Pt8NiPd (P4/m) by DFT (PBEsol) → net spin moment 0.14 μB per atom
CaZn2Cu4 (I4/mmm) by DFT (r2SCAN) → density 6.912 g/cm^3, mean nearest-neighbor separation 2.504 Å, lattice constant a 6.405 Å, lattice parameter c 4.979 Å, ⟨d⟩ from the Zn site to its 10 NNs 2.610 Å
BaAu2GeSe4 (I222, No. 23) by PET-MAD-S 1.6 (machine-learned potential) → Hill-averaged shear modulus GH 10.93 GPa, aggregate Young's modulus Y (VRH) 29.48 GPa, Poisson's ratio (Voigt–Reuss–Hill average) 0.349, longitudinal sound velocity vl (polycrystalline) 2.627 km s⁻¹, S-wave velocity of the polycrystalline material 1.265 km s⁻¹, θD from the mean sound velocity 139.5 K
MgZrRhCu (F-43m, No. 216) by DFT (r2SCAN) → e-ph coupling constant 0.679, electron MFP at 300 K 3.073 nm
α-quartz GeO2 (P3121), +3% biaxial strain in the (0001) plane by PET-OMAD-S (machine-learned potential) → E_strain 4.796 meV atom⁻¹, average of the two in-plane principal stresses (tension taken as positive) 1.801 GPa
TaZr3Ti2N6 (P-3m1, No. 164) by DFT (r2SCAN) → volume per atom 11.0 A^3/atom
Li4OBr2 (I4/mmm), +2.25% uniaxial strain along [110] by HSE06+BSE → real part of the complex refractive index at 589 nm with excitonic effects 2.020
Sc2CoRu2Ir (C2/m, No. 12) by MACE-MPA-0 (machine-learned potential) → bulk modulus B 185 GPa
CaInAuAl (Cmc21) by DFT (PBEsol) → calculated Eg 0.00 eV
Rh2Cu3 (I4/mmm, No. 139) by PET-OMat-S (machine-learned potential) → C44 101.0 GPa, Poisson's ratio (Voigt–Reuss–Hill average) 0.343, longitudinal sound velocity vl (polycrystalline) 4.959 km s⁻¹, S-wave velocity of the polycrystalline material 2.424 km s⁻¹, θD from the mean sound velocity 346.1 K
Ta2V2CN3 (Pm, No. 6) by hybrid DFT (HSE06) → calculated Eg 0.00 eV
Y3InO6 (R3, No. 146) by DFT (PBEsol) → static εr 15.3
AuSeH (P-1, No. 2) by SCAN+rVV10 → calculated Eg 0.29 eV
RbHgBiF6 (P312) by PET-MAD-S 1.6 (machine-learned potential) → volume per atom 21.3 A^3/atom
AuAlS2 (C2, No. 5) by DFT-LDA → hole effective mass (harmonic mean over directions) 0.392 m0
SrAg2Te2 (P-3m1, No. 164) by DFT (PBEsol) (remark: doubtful) → static εr 14.8
TiNb2Ru5Al2 (P4/mmm, No. 123) by DFT (PBEsol) → electronic density of states near the Fermi level (within about 0.2 eV) 0.445 states/eV per atom, Hill-averaged shear modulus GH 110.7 GPa, aggregate Young's modulus Y (VRH) 286.7 GPa, C11 398.3 GPa, C12 143.8 GPa, C13 153.9 GPa
Fe9AlZn2 (P-3m1) by DFT-LDA (remark: doubtful: it includes the strain energy of another functional's geometry) → ΔH_mix relative to Fe3Zn (Pm-3m) and Fe3Al (Pm-3m) -1.197 meV atom⁻¹
BaPt3Ga2 (P6/mmm, No. 191) by DFT (PBEsol) → out-of-plane (c-axis) ρλ product 7.638 10⁻¹⁶ Ω m², Poisson's ratio (Voigt–Reuss–Hill average) 0.301, longitudinal sound velocity vl (polycrystalline) 4.148 km s⁻¹, S-wave velocity of the polycrystalline material 2.214 km s⁻¹, θD from the mean sound velocity 277.6 K
HfTaAsP (P63mc, No. 186) by hybrid DFT (HSE06) → electronic density of states near the Fermi level (within about 0.2 eV) 0.329 states/eV per atom
Ta3In (P4/mmm, No. 123), -2.4% biaxial strain in the (100) plane by DFT (PBEsol) → electronic density of states near the Fermi level (within about 0.2 eV) 0.600 states/eV per atom, mean Fermi speed 3.529 10⁵ m/s, E_strain 14.39 meV atom⁻¹, average of the two in-plane principal stresses (tension taken as positive) -5.075 GPa
ordered Cs0.5Rb0.5GeF3 (Pm, No. 6), on the lattice of CsKGe2F6 by PBE0-1/3+SOC → calculated minimum vertical band gap 6.190 eV
TaNiSi4 (R-3m, No. 166) by hybrid DFT (HSE06) → electronic density of states near the Fermi level (within about 0.2 eV) 0.384 states/eV per atom
Cu3Zn2Al (Cmmm, No. 65) by hybrid DFT (HSE06) → bulk modulus B 115 GPa